DFT results

Task: estimate the r2SCAN+rVV10 result for a Sb-on-Te substitution in trigonal CsRbTeSe in P3m1, #156 (1-in-9 replacement).
Answer: substitution energy 1.57 eV

Q: What does r2SCAN give for Sn substituting for Ga (site 2 of 2) in D022 HfGa3 in I4/mmm (1 in 27)?
A: The substitution energy is 0.40 eV.